{"compound": "amorphous In-Zn mixed oxide with a molar In-to-Zn ratio of 1:5", "system": "O atom (bonded to 2 In and 2 Zn; 3.89 Å from the defect) at interstitial H (charge -1; as a hydroxyl; nearest metals Zn at 2.4 Å, Zn at 2.6 Å, Zn at 2.7 Å, Zn at 2.9 Å and Zn at 3.0 Å)", "method": "r²SCAN", "remark": "not checked against measurements; a learned potential made the glass; it may ionize in a larger cell; metals trap two of the electrons, and in HSE06 such forms are almost never as stable as charge +1; without the cell's charged background, about 0.2 eV higher per unit of positive charge; with the core hole its sign may differ", "initial-state O 1s binding-energy shift (relative to its element's mean in the defect-free film) [eV]": 0.06, "initial-state O 1s binding-energy shift (relative to the same atom without the defect) [eV]": -0.17}
{"compound": "amorphous In-Ga-Zn oxide (In:Ga:Zn = 5:1:6)", "system": "O atom (bonded to 1 In and 3 Zn; 3.11 Å from the defect) at an O vacancy (charge +2; the missing O was bonded to 1 In, 1 Ga and 2 Zn; nearest metals Zn at 1.9 Å, Zn at 2.2 Å, Ga at 2.4 Å, In at 2.6 Å and Zn at 3.1 Å)", "method": "r²SCAN", "remark": "not checked against measurements; a learned potential made the glass; without the cell's charged background, about 0.2 eV higher per unit of positive charge; with the core hole its sign may differ", "initial-state O 1s binding-energy shift (relative to its element's mean in the defect-free film) [eV]": 0.37, "initial-state O 1s binding-energy shift (relative to the same atom without the defect) [eV]": 0.00}
{"compound": "amorphous Ga-Zn mixed oxide with a molar Ga-to-Zn ratio of 1:1", "system": "O atom (bonded to 2 Ga and 1 Zn; 2.73 Å from the defect) at an O vacancy holding one H (charge -1; as H on metal; the missing O was bonded to 2 Ga and 1 Zn; nearest metals Ga at 1.2 Å, Ga at 1.8 Å, Zn at 2.1 Å, Ga at 3.4 Å and Ga at 3.7 Å)", "method": "r²SCAN", "remark": "not checked against measurements; a learned potential made the glass; metals trap two of the electrons; without the cell's charged background, about 0.2 eV higher per unit of positive charge; with the core hole its sign may differ", "initial-state O 1s binding-energy shift (relative to its element's mean in the defect-free film) [eV]": 0.11, "initial-state O 1s binding-energy shift (relative to the same atom without the defect) [eV]": 0.19}
{"compound": "amorphous In-Ga mixed oxide with a molar In-to-Ga ratio of 1:1", "system": "O atom (bonded to 3 In and 1 Ga; 2.41 Å from the defect) at an O vacancy holding one H (charge +1; as H on metal; the missing O was bonded to 1 In and 2 Ga; nearest metals Ga at 1.9 Å, In at 2.2 Å, Ga at 2.4 Å, Ga at 2.9 Å and Ga at 3.5 Å)", "method": "r²SCAN", "remark": "not checked against measurements; a learned potential made the glass; without the cell's charged background, about 0.2 eV higher per unit of positive charge; with the core hole its sign may differ", "initial-state O 1s binding-energy shift (relative to its element's mean in the defect-free film) [eV]": 0.78, "initial-state O 1s binding-energy shift (relative to the same atom without the defect) [eV]": 0.60}
{"compound": "amorphous In-Zn mixed oxide with a molar In-to-Zn ratio of 2:1", "system": "O atom (bonded to 3 In and 1 Zn; 3.77 Å from the defect) at an O vacancy holding one H (charge -1; as H on metal; the missing O was bonded to 2 In and 1 Zn; nearest metals In at 1.4 Å, In at 2.0 Å, Zn at 3.1 Å, Zn at 3.2 Å and In at 3.7 Å)", "method": "r²SCAN", "remark": "not checked against measurements; a learned potential made the glass; metals trap two of the electrons, and in HSE06 such forms are almost never as stable as charge +1; includes a lasting rearrangement of the glass; without the cell's charged background, about 0.2 eV higher per unit of positive charge; with the core hole its sign may differ", "initial-state O 1s binding-energy shift (relative to its element's mean in the defect-free film) [eV]": 0.16, "initial-state O 1s binding-energy shift (relative to the same atom without the defect) [eV]": -0.01}
{"compound": "a-In–Ga–Zn–O with cation ratio In:Ga:Zn = 1:3:6", "system": "O atom (bonded to 1 Ga and 2 Zn; 2.71 Å from the defect) at an O vacancy holding two H (charge 0; as two H on metals; the missing O was bonded to 2 Ga and 1 Zn; nearest metals Ga at 1.8 Å, Ga at 1.9 Å, Zn at 2.5 Å, Ga at 2.6 Å and Zn at 3.2 Å)", "method": "r²SCAN", "remark": "not checked against measurements; a learned potential made the glass; with the core hole its sign may differ", "initial-state O 1s binding-energy shift (relative to its element's mean in the defect-free film) [eV]": -0.19, "initial-state O 1s binding-energy shift (relative to the same atom without the defect) [eV]": -0.01}
{"compound": "amorphous Ga-Zn oxide (Ga:Zn = 2:1)", "system": "O atom (bonded to 3 Ga and 1 Zn; 2.94 Å from the defect) at interstitial H (charge +1; as a hydroxyl; nearest metals Zn at 2.4 Å, Ga at 2.4 Å, Ga at 2.5 Å, Zn at 2.6 Å and Ga at 2.7 Å)", "method": "r²SCAN", "remark": "not checked against measurements; a learned potential made the glass; without the cell's charged background, about 0.2 eV higher per unit of positive charge; with the core hole its sign may differ", "initial-state O 1s binding-energy shift (relative to its element's mean in the defect-free film) [eV]": 0.50, "initial-state O 1s binding-energy shift (relative to the same atom without the defect) [eV]": 0.23}
{"compound": "a-In–Ga–Zn–O with cation ratio In:Ga:Zn = 1:4:1", "system": "O atom (bonded to 2 Ga and 1 Zn; 3.50 Å from the defect) at an O vacancy holding one H (charge -1; as H on metal; the missing O was bonded to 3 Ga and 1 Zn; nearest metals Ga at 1.5 Å, Ga at 1.8 Å, Zn at 2.2 Å, Ga at 2.4 Å and Zn at 3.4 Å)", "method": "r²SCAN", "remark": "not checked against measurements; a learned potential made the glass; it may ionize in a larger cell; metals trap two of the electrons, and in HSE06 such forms are almost never as stable as charge +1; without the cell's charged background, about 0.2 eV higher per unit of positive charge; with the core hole its sign may differ", "initial-state O 1s binding-energy shift (relative to its element's mean in the defect-free film) [eV]": -0.61, "initial-state O 1s binding-energy shift (relative to the same atom without the defect) [eV]": -0.01}
{"compound": "amorphous form of In₂O₃", "system": "O atom (bonded to 4 In; 2.63 Å from the defect) at an O vacancy holding one H (charge +1; as H on metal; the missing O was bonded to 4 In; nearest metals In at 2.3 Å, In at 2.4 Å, In at 2.5 Å, In at 2.6 Å and In at 3.5 Å)", "method": "r²SCAN", "remark": "not checked against measurements; a learned potential made the glass; without the cell's charged background, about 0.2 eV higher per unit of positive charge; with the core hole its sign may differ", "initial-state O 1s binding-energy shift (relative to its element's mean in the defect-free film) [eV]": 0.22, "initial-state O 1s binding-energy shift (relative to the same atom without the defect) [eV]": 0.38}
{"compound": "amorphous In-Zn mixed oxide with a molar In-to-Zn ratio of 1:2", "system": "O atom (bonded to 4 In; 2.70 Å from the defect) at interstitial H (charge -1; as H on metal; nearest metals Zn at 1.8 Å, In at 2.0 Å, Zn at 2.8 Å, Zn at 3.0 Å and In at 3.0 Å)", "method": "r²SCAN", "remark": "not checked against measurements; a learned potential made the glass; usually not the lowest form at this charge; without the cell's charged background, about 0.2 eV higher per unit of positive charge; with the core hole its sign may differ", "initial-state O 1s binding-energy shift (relative to its element's mean in the defect-free film) [eV]": -0.43, "initial-state O 1s binding-energy shift (relative to the same atom without the defect) [eV]": -0.34}
{"compound": "a-In–Ga–Zn–O with cation ratio In:Ga:Zn = 2:3:1", "system": "O atom (bonded to 2 In and 1 Ga; 2.71 Å from the defect) at interstitial H (charge +1; as a hydroxyl; nearest metals Zn at 2.3 Å, Ga at 2.6 Å, In at 2.6 Å, In at 2.7 Å and Ga at 2.9 Å)", "method": "r²SCAN", "remark": "not checked against measurements; a learned potential made the glass; without the cell's charged background, about 0.2 eV higher per unit of positive charge; with the core hole its sign may differ", "initial-state O 1s binding-energy shift (relative to its element's mean in the defect-free film) [eV]": -0.07, "initial-state O 1s binding-energy shift (relative to the same atom without the defect) [eV]": 0.14}
{"compound": "a-In–Ga–Zn–O with cation ratio In:Ga:Zn = 4:1:1", "system": "O atom (bonded to 1 In, 1 Ga and 2 Zn; 3.88 Å from the defect) at interstitial H (charge -1; as H on metal; nearest metals In at 1.8 Å, Zn at 2.0 Å, In at 2.6 Å, Ga at 3.0 Å and Ga at 3.2 Å)", "method": "r²SCAN", "remark": "not checked against measurements; a learned potential made the glass; usually not the lowest form at this charge; without the cell's charged background, about 0.2 eV higher per unit of positive charge; with the core hole its sign may differ", "initial-state O 1s binding-energy shift (relative to its element's mean in the defect-free film) [eV]": -0.17, "initial-state O 1s binding-energy shift (relative to the same atom without the defect) [eV]": -0.11}
{"compound": "a-In–Ga–Zn–O with cation ratio In:Ga:Zn = 1:2:1", "system": "O atom (bonded to 2 In, 1 Ga and 1 Zn; 3.79 Å from the defect) at interstitial H (charge -1; as a hydroxyl; nearest metals In at 2.7 Å, In at 2.9 Å, Ga at 3.1 Å, Ga at 3.2 Å and In at 3.2 Å)", "method": "r²SCAN", "remark": "not checked against measurements; a learned potential made the glass; metals trap two of the electrons, and in HSE06 such forms are almost never as stable as charge +1; includes a lasting rearrangement of the glass; without the cell's charged background, about 0.2 eV higher per unit of positive charge; with the core hole its sign may differ", "initial-state O 1s binding-energy shift (relative to its element's mean in the defect-free film) [eV]": -0.29, "initial-state O 1s binding-energy shift (relative to the same atom without the defect) [eV]": -0.69}
{"compound": "amorphous In-Ga mixed oxide with a molar In-to-Ga ratio of 1:5", "system": "O atom (bonded to 1 In and 2 Ga; 2.27 Å from the defect) at an O vacancy holding two H (charge +2; as one H on metal and a hydroxyl; the missing O was bonded to 3 Ga; nearest metals Ga at 1.9 Å, Ga at 2.2 Å, Ga at 2.3 Å, In at 3.5 Å and Ga at 3.7 Å)", "method": "r²SCAN", "remark": "not checked against measurements; a learned potential made the glass; without the cell's charged background, about 0.2 eV higher per unit of positive charge; with the core hole its sign may differ", "initial-state O 1s binding-energy shift (relative to its element's mean in the defect-free film) [eV]": -0.34, "initial-state O 1s binding-energy shift (relative to the same atom without the defect) [eV]": 0.22}
{"compound": "amorphous In-Zn mixed oxide with a molar In-to-Zn ratio of 1:3", "system": "O atom (bonded to 3 In and 1 Zn; to 2 In and 2 Zn without the defect; 3.19 Å from the defect) at an O vacancy holding one H (charge -1; as H on metal; the missing O was bonded to 3 In and 1 Zn; nearest metals In at 1.6 Å, In at 2.0 Å, Zn at 2.3 Å, In at 2.7 Å and In at 3.6 Å)", "method": "r²SCAN", "remark": "not checked against measurements; a learned potential made the glass; it may ionize in a larger cell; metals trap two of the electrons, and in HSE06 such forms are almost never as stable as charge +1; without the cell's charged background, about 0.2 eV higher per unit of positive charge; with the core hole its sign may differ", "initial-state O 1s binding-energy shift (relative to its element's mean in the defect-free film) [eV]": -0.31, "initial-state O 1s binding-energy shift (relative to the same atom without the defect) [eV]": -0.27}
{"compound": "amorphous Ga2O3", "system": "O atom (bonded to 3 Ga; to 2 Ga without the defect; 3.78 Å from the defect) at an O vacancy (charge +2; the missing O was bonded to 3 Ga; nearest metals Ga at 2.3 Å, Ga at 2.3 Å, Ga at 2.5 Å, Ga at 3.1 Å and Ga at 3.1 Å)", "method": "r²SCAN", "remark": "not checked against measurements; a learned potential made the glass; without the cell's charged background, about 0.2 eV higher per unit of positive charge; with the core hole its sign may differ", "initial-state O 1s binding-energy shift (relative to its element's mean in the defect-free film) [eV]": 0.48, "initial-state O 1s binding-energy shift (relative to the same atom without the defect) [eV]": 0.88}